We ran PBEsol on Cu diffusion along the (11-22)[1-100] symmetric tilt grain boundary in hcp Ru (remark: the same calculation in r2SCAN missed its lab check) and found that its migration barrier of the pair of substitutional Cu and a vacancy on Ru sites (along [1-100]) is 1.93 eV and its migration barrier of the pair of substitutional Cu and a vacancy on Ru sites (along [11-2-3]) is 1.35 eV.